DFT results

Compound & Space group & System & Theory & Remark & Result \\
\hline
awaruite (FeNi$_3$) & - & Be$_{Ni}$ center, 1 in 24 & PBEsol+DMFT & - & largest lasting moment of a d shell in the paramagnet 2.499 μB; largest instantaneous moment of a d shell 2.724 μB \\
Ti3Zn2O & - & (001) film, about 8 Å thick (on the ordered crystal's own axes), with Zr for the outermost Ti & PBEsol+DMFT & - & largest lasting moment of a d shell in the paramagnet 0.506 μB; largest instantaneous moment of a d shell 1.749 μB; mass enhancement of the quasiparticles 1.309 \\
AsFe$_2$PSr & I4mm & - & PBEsol+DMFT & - & largest lasting moment of a d shell in the paramagnet 0.277 μB; largest instantaneous moment of a d shell 1.742 μB \\
K2TlFeO4 & I-4 & - & PBEsol+DMFT & not the ground state & largest lasting moment of a d shell in the paramagnet 4.624 μB; largest instantaneous moment of a d shell 4.660 μB \\
Ba$_2$CuO$_3$ & Immm & - & PBEsol+DMFT & - & largest lasting moment of a d shell in the paramagnet 0.052 μB; largest instantaneous moment of a d shell 0.692 μB \\
Se$_4$Ti$_3$ & P6$_3$/m & Ag$_{Ti}$ center, 1 in 12 & PBEsol+DMFT & - & largest lasting moment of a d shell in the paramagnet 0.311 μB; largest instantaneous moment of a d shell 1.598 μB \\
kesterite Cu$_2$GeS$_4$Zn & - & Ni$_{Cu}$ center (site 2 of 2), 12.5% Ni & PBEsol+DMFT & - & largest lasting moment of a d shell in the paramagnet 0.929 μB; largest instantaneous moment of a d shell 1.038 μB \\
rock-salt NZr & - & Cr$_{Zr}$ center, 12.5% Cr & PBEsol+DMFT & - & largest lasting moment of a d shell in the paramagnet 2.342 μB; largest instantaneous moment of a d shell 2.687 μB \\
AsCrO$_4$ & Pnma & - & PBEsol+DMFT & - & largest lasting moment of a d shell in the paramagnet 2.940 μB; largest instantaneous moment of a d shell 3.073 μB \\
NbPtSi(010) surface & Pnma & 3.8 Å film & PBEsol+DMFT & - & largest lasting moment of a d shell in the paramagnet 0.130 μB; largest instantaneous moment of a d shell 1.715 μB; mass enhancement of the quasiparticles 1.088 \\
LaMgRhSi$_2$ & F222 & - & PBEsol+DMFT & - & largest lasting moment of a d shell in the paramagnet 0.057 μB; largest instantaneous moment of a d shell 1.140 μB; mass enhancement of the quasiparticles 1.044 \\
Hf2CoSn & P21/m & (100) surface, 10.9 Å film & PBEsol+DMFT & - & largest lasting moment of a d shell in the paramagnet 0.086 μB; largest instantaneous moment of a d shell 1.436 μB; mass enhancement of the quasiparticles 1.062 \\
L12 Co$_3$V & - & - & PBEsol+DMFT & - & largest lasting moment of a d shell in the paramagnet 0.202 μB; largest instantaneous moment of a d shell 1.840 μB; mass enhancement of the quasiparticles 1.486 \\
Al$_3$Ti & I4/mmm & - & PBEsol+DMFT & - & largest lasting moment of a d shell in the paramagnet 0.143 μB; largest instantaneous moment of a d shell 1.668 μB \\
HfN$_5$V$_2$Zr$_2$ & R-3m & v$_{N}^{0}$ center (next to 3 Hf and 3 V), 40-atom cell & PBEsol+DMFT & - & largest lasting moment of a d shell in the paramagnet 2.000 μB; largest instantaneous moment of a d shell 2.460 μB \\
YCoRuGe2 & I-4m2 & (100) surface, 4.0 Å film & PBEsol+DMFT & - & largest lasting moment of a d shell in the paramagnet 0.591 μB; largest instantaneous moment of a d shell 1.509 μB; mass enhancement of the quasiparticles 1.607 \\
Cu$_2$GaMn(110) surface & Fm-3m & 6.2 Å film & PBEsol+DMFT & - & largest lasting moment of a d shell in the paramagnet 3.720 μB; largest instantaneous moment of a d shell 3.818 μB \\
AlRh$_2$Ta(110) surface & P4/mmm & 4.1 Å film & PBEsol+DMFT & - & largest lasting moment of a d shell in the paramagnet 0.045 μB; largest instantaneous moment of a d shell 1.208 μB; mass enhancement of the quasiparticles 1.042 \\
CrHf$_2$N$_3$(001) surface & Immm & 18.4 Å film & PBEsol+DMFT & - & largest lasting moment of a d shell in the paramagnet 2.681 μB; largest instantaneous moment of a d shell 3.020 μB \\
FePdRhZn & F-43m & V$_{Rh}^{0}$ center, 32-atom cell & PBEsol+DMFT & - & largest lasting moment of a d shell in the paramagnet 2.921 μB; largest instantaneous moment of a d shell 3.024 μB \\
BCaFe & P4/nmm & V$_{Ca}^{0}$ center, 24-atom cell & PBEsol+DMFT & - & largest lasting moment of a d shell in the paramagnet 0.637 μB; largest instantaneous moment of a d shell 1.792 μB \\
Ni$_2$Si$_3$V & P-4m2 & - & PBEsol+DMFT & - & largest lasting moment of a d shell in the paramagnet 0.611 μB; largest instantaneous moment of a d shell 1.987 μB; mass enhancement of the quasiparticles 1.446 \\
Co$_2$IrRhY$_2$ & C2/m & - & PBEsol+DMFT & not the ground state & largest lasting moment of a d shell in the paramagnet 0.442 μB; largest instantaneous moment of a d shell 1.534 μB; mass enhancement of the quasiparticles 1.564 \\
CoNbRu$_3$Ti$_3$ & Amm2 & V$_{Co}^{0}$ center, 32-atom cell & PBEsol+DMFT & - & largest lasting moment of a d shell in the paramagnet 0.712 μB; largest instantaneous moment of a d shell 1.736 μB \\